First-principles data

compound & space group & case & method & remark & result \\
\hline
amorphous TiO2 with 4.1 OH per nm² & - & reaction C5H13O3Si* + H2 → C5H14O3Si + H* at a full inhibitor layer of trimethoxy(propyl)silane (bound by Si(nPr)(OMe)3 + H* → SiC5H13O2* + CH4O; 2.0 per nm²), 1.46 nm² cell, gas at 10 Pa & transition-state theory on HSE06-D3(BJ)//r2SCAN+rVV10 & r2SCAN+rVV10 missed its lab check on layers' densities and losses; one patch of a glass that a learned potential made; with estimated vibrations & Arrhenius Ea of the reaction from the adsorbed state at 250 °C 1.83 eV; log10 k_fwd (k_fwd in s⁻¹, adsorbed reactant) at 250 °C -6.3; log10 of the reverse rate constant in s⁻¹ at 250 °C 11.7; Arrhenius desorption energy E_des of the gaseous product, T = 250 °C 0.99 eV; log10[k_des(product) (s⁻¹)] at 250 °C 12.2; log10 γ (γ = reaction probability per collision) at 250 °C -20.6 \\
clean NiAl(110) slab & - & C atom (bonded to 3 H and C; one of 4 alike) of intact adsorbed Si(OEt)4, coverage 1.08 per nm² & r2SCAN ΔSCF on r2SCAN+rVV10 geometries & not checked against measurements; partly dissociated, with a bond stretched by over 18% & initial-state part of the C 1s shift (relative to C bonded to 3 H and C in gaseous Si(OEt)4, after adding the adsorbate-free surface's work function) 1.23 eV \\
SiF3/Mo(111) adsorption system & - & - & rev-vdW-DF2 & - & shortest F–Mo bond length between adsorbate and surface 2.33 Å; shortest Si–Mo bond length between adsorbate and surface 2.48 Å; fluorine–silicon bond length in the adsorbate 1.70 Å \\
In3AlAs4 & P-43m & Mo on In's site, an ordered alloy & DD-RSH-CAM & - & most positive stable charge 1 e; lower limit of the stable charge states 0.00 e \\